compound, symmetry, method, wavelength (dip in reflectance) [nm], reflectance (dip in reflectance) [%]
Ti3FeRh2, "Cmmm, No. 65", r2SCAN meta-GGA, 470, 47
SrZn7Al5, Imm2, r2SCAN meta-GGA, 500, 75
Ba2PdCmO6, "Fm-3m, No. 225", r2SCAN meta-GGA, 580, 11
Mg6Ni5, Immm, r2SCAN meta-GGA, 480, 42
CaLaIrCu, "Amm2, No. 38", r2SCAN meta-GGA, 420, 40
Sm3Ru, "Pnma, No. 62", r2SCAN meta-GGA, 620, 54
EuCd, "Pm-3m, No. 221", r2SCAN meta-GGA, 570, 44
Ti2PdPtCu2Ga2, "P-4m2, No. 115", r2SCAN meta-GGA, 510, 41
Mg9In2Ga, "P4/mmm, No. 123", r2SCAN meta-GGA, 520, 79
La4RhPtAu2, P2/m, r2SCAN meta-GGA, 490, 38
NiRhZn4, C2/m, r2SCAN meta-GGA, 420, 43
La8NSe4S3, "R-3m, No. 166", r²SCAN+rVV10, 530, 10
La2Cu3Zn, "Fmmm, No. 69", r2SCAN meta-GGA, 430, 42
MgAlSi, Pnma, r2SCAN meta-GGA, 590, 53
SrLaAu3, "Cmcm, No. 63", r2SCAN meta-GGA, 550, 44
ScCoAl2, "Cmcm, No. 63", r2SCAN meta-GGA, 630, 53
Sc2Cu2Zn15, "R-3m, No. 166", r2SCAN meta-GGA, 560, 51
Tl2Te2Se3, "C2/m, No. 12", r²SCAN+rVV10, 520, 34
La6TeSe3S2, "C2/m, No. 12", r²SCAN+rVV10, 400, 11
LuIr3B2, "P6/mmm, No. 191", r2SCAN meta-GGA, 690, 51
RuPdAs, "F-43m, No. 216", r2SCAN meta-GGA, 400, 39
CoNi2InC, "P4/mmm, No. 123", r2SCAN meta-GGA, 430, 31
Zr2Fe2Rh2GaAl, P-4m2, r2SCAN meta-GGA, 620, 43
Y2Fe, "I4/mmm, No. 139", r²SCAN+rVV10, 390, 40
SrCu2Bi2, P21/m, r²SCAN+rVV10, 650, 43
HfSbS, "C2/m, No. 12", r2SCAN meta-GGA, 720, 42
ZrCu2Ga3, Cmmm, r2SCAN meta-GGA, 660, 49
Sr2Ni2Si, R-3m, r²SCAN+rVV10, 520, 36
ordered LaBiTe0.5Se0.5, "P4mm, No. 99", r²SCAN+rVV10, 640, 28
Hf2Ni3AgAl2, P3m1, r2SCAN meta-GGA, 670, 39
La3Pt8Au, "R3m, No. 160", r2SCAN meta-GGA, 600, 50
YMgZn2, "P6_3/mmc, No. 194", r2SCAN meta-GGA, 420, 49